[AM05] ReAg8 (space group I4/mmm) (remark: doubtful: it includes the strain energy of another functional's geometry): formation enthalpy = 0.42 eV per atom
[SevenNet-l3i5+D3(BJ) (machine-learned potential)] AuPS2 (space group Pm) (remark: doubtful: it relaxed to a cell whose proportions differ from the given one's by over 8%): formation enthalpy = -0.21 eV per atom
[PET-OMAD-S (machine-learned potential)] Mg4SnS3Se2 (space group Imm2): formation enthalpy = -1.16 eV per atom
[TM] Ga2SiSe (space group I-42d) (remark: doubtful: the cell isn't fully relaxed): formation enthalpy = -0.20 eV per atom
[HSE06] Hf4PbGe (space group I422): formation enthalpy = -0.36 eV per atom
[MS-B86bl] LiYAuGa (space group F-43m): formation enthalpy = -0.69 eV per atom
[PBEsol] CdSnSiO5 (space group C2/c): formation enthalpy = -2.00 eV per atom
[BEEF-vdW] TaPt2Se5Te (space group Cm): formation enthalpy = -0.39 eV per atom
[HSE06] Sr3PdAs4 (space group Immm): formation enthalpy = -1.04 eV per atom
[PBEsol] Ti3MoSi2 (space group Fmm2): formation enthalpy = -0.69 eV per atom
[PBEsol] ScHOSe (space group P21/m): formation enthalpy = -1.88 eV per atom
[optB88-vdW] NiCu2 (space group P-3m1): formation enthalpy = 0.00 eV per atom
[optPBE-vdW] Ca3Ag2 (space group P-3m1): formation enthalpy = -0.27 eV per atom
[rSCAN] In4Ga2P3As3 (space group P3m1) (remark: doubtful: it includes the strain energy of another functional's geometry): formation enthalpy = -0.38 eV per atom
[LDA] V2PtS4Se2 (space group P3m1) (remark: doubtful: it includes the strain energy of another functional's geometry): formation enthalpy = -0.70 eV per atom
[PBEsol] PtPd3 (space group P-6m2): formation enthalpy = 0.01 eV per atom
[HSE06] Ba2SiGeO6 (space group P21) (remark: doubtful: it includes the strain energy of another functional's geometry): formation enthalpy = -2.72 eV per atom
[MACE-MPA-0 (machine-learned potential)] Hf3In2Al (space group P4/mmm): formation enthalpy = -0.23 eV per atom
[r2SCAN] Cs2Rb2OAt2 (space group I4/mmm): formation enthalpy = -1.55 eV per atom
[BEEF-vdW] HfTa3Si2 (space group Fmm2): formation enthalpy = -0.60 eV per atom
[LDA] HfZrGe2O8 (space group I-4m2) (remark: doubtful: it includes the strain energy of another functional's geometry): formation enthalpy = -2.98 eV per atom
[vdW-DF-cx] ordered Ta0.625Nb0.375 (space group P4/mmm) (remark: doubtful: it includes the strain energy of another functional's geometry): formation enthalpy = 0.00 eV per atom
[TM] Ti3C2 (space group R-3m): formation enthalpy = -0.82 eV per atom
[r²SCAN+D3(BJ)] LiMgHgAs (space group F-43m) (remark: doubtful: it includes the strain energy of another functional's geometry): formation enthalpy = -0.44 eV per atom